Q: What does r2SCAN meta-GGA give for WN(10-10) (P6_3mc) (9.9 Å film)?
A: The mean density of states in a window of roughly ±0.4 eV centred on E_F is 0.556 states/eV per atom.

Q: What does r2SCAN meta-GGA give for a P dopant on a C site (P_C) in Si2CGe (P6_3mc) (1 in 8)?
A: The mean density of states in a window of roughly ±0.4 eV centred on E_F is 0.167 states/eV per atom.

Q: What does DFT (PBE) give for a neutral native In interstitial (In_i) in InAl4 (I4/mmm) (25-atom cell) (remark: doubtful: the k-mesh, or the interpolation on it, may be too coarse)?
A: The mean density of states in a window of roughly ±0.4 eV centred on E_F is 0.426 states/eV per atom.

Q: What does DFT (PBEsol) give for CdB4Sn (Pmmm)?
A: The mean density of states in a window of roughly ±0.4 eV centred on E_F is 0.258 states/eV per atom.